Computed values

PBEsol + non-self-consistent spin-orbit coupling on rescaled r2SCAN geometries run on PtAl (P213, No. 198), free-standing (100) slab, 1.22 nm thick,, 10-atomic-layer slab, both surfaces Al/Pt-terminated and cut 0.92 Å above the next Al/Pt layer, ordered Cl adlayer on the top surface at 4.2 atoms/nm² finished: density of states at the Fermi level (per atom of the conductor) = 0.238 states/(eV atom)
transition-state theory with Eckart tunneling on PBE0-D3(BJ)//ωB97X-D3(BJ) run on gas-phase reaction of Al(CH3CH(CH3)O)(CH3)2 with CH3OH to form Al(CH3CH(CH3)O)(CH3O)(CH3) and CH4 (remark: the same calculation in ωB97M-V missed its lab check on rates; overstated, as the saddle lies below the reactants) finished: log10 of the rate constant in cm³ molecule⁻¹ s⁻¹ (100 °C, high-pressure limit) = -12.7, log10 of the rate constant in cm³ molecule⁻¹ s⁻¹ (200 °C, high-pressure limit) = -13.2, log10 of the rate constant in cm³ molecule⁻¹ s⁻¹ (300 °C, high-pressure limit) = -13.5, log10 of the rate constant in cm³ molecule⁻¹ s⁻¹ (400 °C, high-pressure limit) = -13.7
PBEsol ΔSCF on HSE06 geometries run on SiO2 on Si3N4, N atom (bonded to 3 Si at 1.67 to 1.75 Å; bonded to the added Si; 6.4 Å into the amorphous Si3N4 from the other interface) at interstitial Si (charge +2; 6.8 Å into the amorphous Si3N4 from the interface) in a stack (remark: atoms' shifts narrowly missed their lab check; one small model of the interface; includes a wider rearrangement of the stack; a bond of the stack has broken; not converged with the cell's size) finished: core-level N 1s binding-energy shift (relative to the same atom without the defect) = 0.58 eV, initial-state part of the N 1s shift (relative to the same atom without the defect) = 0.93 eV
rev-vdW-DF2//r2SCAN+rVV10 run on 4H-SiC(11-20), clean before adsorbing 29.8 O nm⁻², reaction O(g) → O(surface), cell area 1.07 nm² (remark: r2SCAN+rVV10 missed its lab check on metals; a rebuilt layer, which a real surface needn't reach) finished: mean reaction energy (from zero up to this coverage) = -6.46 eV
rev-vdW-DF2 run on the reaction CH3CN* → CH2CN* + H* on Ni/Si-terminated NiSi(010) (axes b < a < c) (remark: this method missed its lab check) finished: activation barrier from the adsorbed reactant = 1.15 eV, energy of the transition state relative to the gas-phase reactant = -0.58 eV
r2SCAN-D4//ωB97X-D3(BJ) run on gas-phase reaction Ru(cyclo[CHCHCHCHN])(EtCp) + SiH(OSiH3)3 → RuH(cyclo[CHCHCHCHN]) + Si(OSiH3)3(cyclo[C(CH2CH3)CHCHCHCH]), second reactant: a molecular model of a hydride; surface modeled: silica (remark: not checked against measurements) finished: reaction enthalpy at 298 K = 330.2 kJ/mol
r2SCAN+rVV10 run on SnS-type monolayer of PbSnSe2 (Sn and Se above, Pb and Se below), uniform ferroelectric switching at fixed lattice constants, s = path length over every atom (remark: not checked against measurements) finished: energy relative to the start at s = 0.52 Å = 5.2 meV per 4-atom cell, energy relative to the start at s = 0.58 Å = 1.5 meV per 4-atom cell, energy relative to the start at s = 0.63 Å = 0.0 meV per 4-atom cell
r2SCAN meta-GGA run on Fd-3m diamond doped to a level of 5.5×10²¹/cm³ by replacing 3.12% of its C with Sn, periodic charge-neutral doping, pristine r2SCAN lattice constants, SOC not included (remark: not checked against measurements) finished: shift of the valence band edge on doping (aligned at the host's cores) = 0.778 eV, spectral weight kept by the valence band edge = 62 %, share of the valence band edge on Sn = 17 %, shift of the conduction band edge on doping (aligned at the host's cores) = 0.008 eV, spectral weight kept by the conduction band edge = 83 %, share of the conduction band edge on Sn = 7.6 %
RPBE on r2SCAN+rVV10 geometries run on FE Hf0.5Zr0.5O2(111) (Pca2_1) between (111)-oriented platinum plates with no voltage across them, 6 cation planes thick, ordered alloy, fcc Pt strained to fit the film, abrupt single-domain model, polarization counted from cubic fluorite, with 1/2 N added for each outermost cation at its top interface, polarized away from the top interface (remark: the same calculation in HSE06 missed its lab check; an electrode reconstructed) finished: electron barrier (interface that the polarization points away from) = 2.58 eV, electron barrier (interface that the polarization points toward) = 2.18 eV, hole barrier (interface that the polarization points away from) = 1.52 eV, hole barrier (interface that the polarization points toward) = 1.92 eV
PBEsol ΔSCF on r2SCAN+rVV10 geometries run on surface-fluorinated (-111)-oriented monoclinic HfO2 (fluorine areal density 18.3 nm⁻²), C atom (bonded to 3 H and Al; one of 2 alike) of intact adsorbed AlMe3, adsorbed at an areal density of 0.76/nm² (remark: its lab check passed, but had no case like this; the surface is metastable, as it has a lower form; partly dissociated, with a bond stretched by over 18%; at best metastable, as a reacted form is lower; a bond of the surface opens) finished: core-level C 1s binding energy (from the vacuum level of the adsorbate-free surface, calibrated to one measured line) = 289.71 eV
RPBE//r2SCAN+rVV10 run on SrF2 in its bulk form (Fm-3m), etch reaction SrF2(s) + 2 NH3(g) → Sr(NH2)2(g) + 2 HF(g) (remark: only r2SCAN+rVV10 has a lab check's verdict) finished: overall reaction energy per atom removed = 6.61 eV
HSE06 on r2SCAN geometries run on magnesium-doped 4H-SiC (P6_3mc) containing 1.3×10²¹ cm⁻³ of substitutional Mg_C (2.78% of that sublattice), periodic array of neutral dopants, site beside 4 Si (quasi-cubic), at the undoped r2SCAN lattice, site symmetry 1, no spin-orbit coupling (remark: not checked against measurements; another form is close in energy, and other methods may prefer it; one dopant per cell can't show mixed charge states) finished: number of free carriers per dopant in the host's bands = 0.00
r2SCAN meta-GGA run on HZO (HfZrO4) (P-1, No. 2), substitutional Rh impurity at the Zr site, atomically ordered alloy finished: Bader charge of the Rh atom (defect charge +2) = 1.95 e, Bader charge of the Rh atom (defect charge +1) = 1.82 e, Bader charge of the Rh atom (defect charge 0) = 1.67 e, Bader charge of the Rh atom (defect charge -1) = 1.40 e, Bader charge of the Rh atom (defect charge -3) = 0.61 e, Bader charge of the Rh atom (defect charge -5) = -0.14 e
HSE06 hybrid DFT run on near-interfacial V_O defect containing 2 added H atoms, a-La2O3 on a-HfO2, 0.5 Å from interface 1 on the amorphous HfO2 side (remark: one site in one model; a metastable level; the glass itself may hold the carrier; includes a wider rearrangement of the stack; its depth differs with its charge; this method missed its lab check) finished: transition level above valence band of amorphous La2O3 (+2/+1) = 4.19 eV
ωB97M-V/SMD//B3LYP-D4 run on third transition state in the aqueous cleavage of the Si-Sb bond of Si(OH)3-SbH2 (a cluster model of antimony-doped silicon) by HF2⁻, 3 further explicit waters, etchant at 1 mol/L, associative path; at this point: H transfer finished: intrinsic atomic orbital charge on the central Si = 2.00 e, intrinsic atomic orbital charge on the leaving Sb = -0.26 e
HSE06 hybrid DFT run on quartz-type germanium dioxide, complex formed by a substitutional F impurity at the O site and a substitutional Y impurity at the Ge site, charge +1, spin 1/2, about C1 symmetry, nucleus: Ge with 4 O at 1.71 to 1.77 Å, 4.03 Å from the atom with the most spin (remark: the isotropic part lacks core polarization) finished: principal ⁷³Ge hyperfine value (smallest in size) = 0.74 MHz, principal ⁷³Ge hyperfine value (middle in size) = 0.88 MHz, principal ⁷³Ge hyperfine value (largest in size) = 0.95 MHz